DFT results

Compound, Space group, System, Method, Remark, ⁹¹Zr isotropic hyperfine coupling constant [MHz]
monoclinic zirconia, "P2_1/c, monoclinic", "oxygen-site sulfur, charge -1, spin 1/2, on the O site with 3 Zr at a mean 2.09 Å, about C1 symmetry, nucleus: Zr with 7 O at 2.07 to 2.28 Å, 3.17 Å from the atom with the most spin", DD-PBE0 on HSE06 geometries, "hardly checked against measurements for such a metal; much of the isotropic part may be the PAW potential's error; the isotropic part is numerically unsure by about 3 MHz; the orbital term is left out, and may be large; the isotropic part lacks core polarization", 31.7